First-principles data

According to r2SCAN, Ba₂GePt (space group Amm2) has an E_f of -0.79 eV per atom.

According to r2SCAN, Ca2HfTaAs4 (space group P2/m) has a reflectance at a wavelength of 450 nm of 31 %, a reflectance at a wavelength of 550 nm of 36 %, a reflectance at a wavelength of 633 nm of 40 % and a reflectance at a wavelength of 650 nm of 41 %.

At the HSE06 level, CdF₆Fr₂K (space group Fm3̄m) shows a calculated band gap E_g of 0.28 eV.

According to r2SCAN, CuSe₂Y (space group C2/m) has a 44 component of the elastic stiffness tensor in Voigt notation of 24.7 GPa, a 55 component of the elastic stiffness tensor in Voigt notation of 24.6 GPa, a 66 component of the elastic stiffness tensor in Voigt notation of 33.7 GPa, a 15 component of the elastic stiffness tensor in Voigt notation of 8.6 GPa, a 25 component of the elastic stiffness tensor in Voigt notation of -1.6 GPa and a 35 component of the elastic stiffness tensor in Voigt notation of -2.6 GPa.

At the r2SCAN level, FO₁₀Rb₂ScSi₄ (space group I4/m) shows a bandgap pressure coefficient α_P of 47.1 meV/GPa, a calculated slope of E_g versus the natural logarithm of volume of -3.76 eV, a calculated dE_g^dir/d ln V of -4.05 eV and a bulk modulus of 79.9 GPa.

According to r2SCAN, AuTm₂ (space group Pnma) (remark: 4f levels left out) has a calculated band gap E_g of 0.00 eV.

At the r2SCAN level, Au₂Ba₃In₃ (space group Cmcm) shows a Ba 5p orbital occupancy per atom of 6.0, a centre of gravity of the occupied Ba 5p states with respect to the Fermi energy of -14.12 eV, an Au 5d orbital occupancy per atom of 9.7, a centre of gravity of the occupied Au 5d states with respect to the Fermi energy of -4.62 eV, an In 5s orbital occupancy per atom of 1.6 and a centre of gravity of the occupied In 5s states with respect to the Fermi energy of -5.16 eV.

At the r2SCAN level, Au₉BiGa₂ (space group P6/mmm) shows a mean Bader effective charge Q_B of Au of -0.22 e, a mean Bader effective charge Q_B of Ga of 0.72 e and a mean Bader effective charge Q_B of Bi of 0.54 e.

According to r²SCAN+rVV10, LiCaBi (space group Pnma) has a 44 component of the elastic stiffness tensor in Voigt notation of 36.2 GPa, a 55 component of the elastic stiffness tensor in Voigt notation of 25.2 GPa and a 66 component of the elastic stiffness tensor in Voigt notation of 31.2 GPa.

At the r2SCAN level, Ag₂La₃Ru (space group P2/m) shows an average volume of lanthanum atoms by Bader partitioning of 23.4 Å3, an average volume of ruthenium atoms by Bader partitioning of 27.6 Å3 and an average volume of silver atoms by Bader partitioning of 28.6 Å3.

At the HSE06 level, Cl₆CrK₂Tl (space group P2₁/c) shows a calculated min. direct gap of 3.40 eV and a calculated electronic band gap E_g with SOC included of 3.35 eV.

According to r²SCAN+rVV10, Ca2AgBiSe4 (space group P2/m) has an electron density-of-states effective mass of 0.48 mₑ, an effective density of states in the conduction band at 300 K of 8.2e+18 per cm³, a CB1–CB2 separation of 0.67 eV, an effective mass (holes) of 0.60 mₑ, an effective hole mass for density of states calculations of 1.0 mₑ and an effective density of states at the valence band edge at 300 K of 2.7e+19 per cm³.

According to r²SCAN+SOC, Bi₆CrO₁₂ (space group R3̄) has a r2SCAN E_g w/ SOC of 0.48 eV.

At the r2SCAN level, O₁₄RhSi₂Sr₈ (space group C2) shows a 11 component of the elastic stiffness tensor in Voigt notation of 169 GPa, a 12 component of the elastic stiffness tensor in Voigt notation of 65.5 GPa, a 13 component of the elastic stiffness tensor in Voigt notation of 69.8 GPa, a 22 component of the elastic stiffness tensor in Voigt notation of 146 GPa, a 23 component of the elastic stiffness tensor in Voigt notation of 64.0 GPa and a 33 component of the elastic stiffness tensor in Voigt notation of 151 GPa.

At the r²SCAN+rVV10 level, CuC₃N₇H₄ (space group P1̄) shows a 11 component of the elastic stiffness tensor in Voigt notation of 42.0 GPa, a 12 component of the elastic stiffness tensor in Voigt notation of 10.7 GPa, a 13 component of the elastic stiffness tensor in Voigt notation of 15.6 GPa, a 22 component of the elastic stiffness tensor in Voigt notation of 23.3 GPa, a 23 component of the elastic stiffness tensor in Voigt notation of 9.5 GPa and a 33 component of the elastic stiffness tensor in Voigt notation of 55.1 GPa.

According to r²SCAN+rVV10 shifted to the HSE06 gap, C₂H₁₈N₁₈ (space group P1̄) has a calculated blueshift of the absorption onset from the bandgap of 0.05 eV, a direct absorption onset at α = 10 μm⁻¹ of 3.61 eV, a 589 nm absorption coefficient due to k-conserving transitions of 0.00 per μm and a theoretical maximum power conversion efficiency of a 0.5 μm thick solar cell from direct absorption of 1.6 %.

At the r2SCAN level, BaHf2CuAs4 (space group Cmcm) shows a mean Bader effective charge Q_B of Ba of 1.33 e, a mean Bader effective charge Q_B of Hf of 1.85 e, a mean Bader effective charge Q_B of Cu of 0.15 e and a mean Bader effective charge Q_B of As of -1.30 e.

According to r2SCAN, Zr3AgO (space group Cmcm) has an absorption cross section per unit volume of a small sphere in water from 400 to 700 nm of 16 μm²/μm³ and an absorption cross section per unit volume of a small sphere in water from 700 to 1350 nm of 4.1 μm²/μm³.

At the r²SCAN shifted to the HSE06 gap level, K2PbBi2O6 (space group C2/m) shows a long-wavelength refractive index of 2.09, a high-frequency dielectric constant ε_∞ of 4.37, an index of refraction at 589 nm of 2.19, an optical anisotropy Δn in the long-wavelength limit of 0.245, a double refraction for 589 nm light of 0.295 and a direct absorption onset at α = 1 μm⁻¹ of 3.15 eV.

According to r2SCAN, Al₃Hf₄Nb (space group P4/mmm) has a free-carrier plasma energy without interband screening of 2.30 eV, a minimum unscreened plasma energy over polarizations of 2.07 eV, an energy of the lowest plasmon mode of 16.08 eV, a solar absorptivity of the opaque material of 42 %, a luminous transmittance T_lum for a 10 nm thin film of 15 % and a width of the hyperbolic region of 0.00 eV.

According to r2SCAN, AuBa₂Ge₃Mg₄ (space group P4̄m2) has a ρλ figure of merit along the worst transport axis of 212 ×10⁻¹⁶ Ω m².

According to r²SCAN+rVV10, BiCa₂Pt (space group P4/mmm) has an average volume per atom of 25.0 Å³/atom.

At the r²SCAN+rVV10 level, ZrHI3 (space group Ima2) shows a Zr–H nearest-neighbor distance of 1.92 Å, a Zr–I nearest-neighbor distance of 2.74 Å and a H–I nearest-neighbor distance of 2.89 Å.

At the r2SCAN level, tin (space group I4₁/amd) shows an absorption cross section per unit volume of a small sphere in water from 400 to 700 nm of 4.8 μm²/μm³ and an absorption cross section per unit volume of a small sphere in water from 700 to 1350 nm of 1.2 μm²/μm³.

According to r²SCAN+rVV10, PS₂Sn₆Te₃ (space group C2/m) has an average volume per atom of 27.0 Å³/atom.

According to r²SCAN shifted to the HSE06 gap, MgGe2Se3 (space group Immm) has a calculated blueshift of the absorption onset from the bandgap of 0.17 eV, a direct absorption onset at α = 10 μm⁻¹ of 1.51 eV, a 589 nm absorption coefficient due to k-conserving transitions of 49 per μm and a theoretical maximum power conversion efficiency of a 0.5 μm thick solar cell from direct absorption of 25.2 %.

At the r2SCAN level, Mo₅Ti₄ (space group C2/m) shows a plasma frequency ω_p of 3.63 eV, an rms Fermi velocity ⟨v_F²⟩^(1/2) of 2.76 ×10⁵ m/s, a ρ_0λ product of 11.6 ×10⁻¹⁶ Ω m², a lowest plasma frequency ω_p of 3.41 eV, a Drude plasma energy (maximum over directions) of 3.96 eV and a product of bulk resistivity and mean free path (ρ_0λ) along the optimal axis of 9.73 ×10⁻¹⁶ Ω m².

According to r2SCAN, MnRu₂Ta (space group Fm3̄m) has an absorption cross section per unit volume of a small sphere in water from 400 to 700 nm of 7.7 μm²/μm³ and an absorption cross section per unit volume of a small sphere in water from 700 to 1350 nm of 3.8 μm²/μm³.

According to r2SCAN, CuHfMoZr (space group F4̄3m) has a plasma frequency ω_p of 4.68 eV, an rms Fermi velocity ⟨v_F²⟩^(1/2) of 4.73 ×10⁵ m/s and a ρ_0λ product of 10.8 ×10⁻¹⁶ Ω m².

According to r2SCAN, Y2Ni5Ga4 (space group Fmmm) has a density of states at the Fermi energy of 0.59 per eV per atom.

At the r2SCAN level, B₂Ca₂O₆Zn (space group C2/m) shows an average volume of calcium atoms by Bader partitioning of 11.5 Å3, an average volume of zinc atoms by Bader partitioning of 8.5 Å3, an average volume of boron atoms by Bader partitioning of 1.5 Å3 and an average volume of oxygen atoms by Bader partitioning of 13.4 Å3.

At the r2SCAN level, AcF₂O₄Re (space group P1) shows a calculated lowest direct energy gap with spin–orbit effects of 4.58 eV.